First-principles data

r²SCAN predicts that Sb on Si's site in alpha-Si3N4 (P31c) (on the 6c site with 4 N neighbours at a mean 1.74 Å) has a distance from the Sb atom to its nearest neighbour, N (charge -1) of 2.06 Å, a displacement of the Sb atom from the lattice site (charge -1) of 1.69 Å, a distance from the Sb atom to its nearest neighbour, N (charge -2) of 2.07 Å, a displacement of the Sb atom from the lattice site (charge -2) of 1.72 Å, a distance from the Sb atom to its nearest neighbour, N (charge -3) of 2.09 Å and a displacement of the Sb atom from the lattice site (charge -3) of 1.74 Å. DD-RSH-CAM gives an antimony dopant on a silicon site (Sb_Si) in sinoite (Si₂ON₂) a distance from the Sb atom to its nearest neighbour, N (charge -3) of 2.11 Å, a displacement of the Sb atom from the lattice site (charge -3) of 0.78 Å, a distance from the Sb atom to its nearest neighbour, N (charge -4) of 2.29 Å, a displacement of the Sb atom from the lattice site (charge -4) of 1.42 Å, a distance from the Sb atom to its nearest neighbour, O (charge -5) of 2.13 Å and a displacement of the Sb atom from the lattice site (charge -5) of 1.83 Å.